DFT results

β-W
functional: DFT-r2SCAN
ρ_calc: 18.85 g/cm3
mean nearest-neighbour distance: 2.605 Å
unit-cell edge length a: 5.060 Å
average distance from W to its 12 nearest neighbors: 2.893 Å
measured: density = 19.1 g/cm³ (β (A15, Cr3Si type), pycnometric), a = 5.046 Å (β-W, 298 K)